- Hf₂Ta₂C₃ (C2/m, monoclinic), (001) face, 10.6 Å film: DFT (PBEsol) D(E) averaged from about 0.2 eV below to about 0.2 eV above EF 0.520 states/eV per atom